Calculated properties

At the DFT-r2SCAN level, monoclinic PdBi₂ shows a temperature coefficient of resistivity at 300 K of 0.34 % per K, a volume resistivity at 77 K of 6.7 μΩ cm, a resistivity of a 8 nm nanowire along the most favorable of the three axes at 300 K of 41 μΩ cm, a current-weighted electron mean free path at 300 K of 6.3 nm, a Drude relaxation time at 300 K of 7.2 fs and an electronic thermal conductivity κe at 300 K estimated using the Wiedemann-Franz law of 25 W/m·K.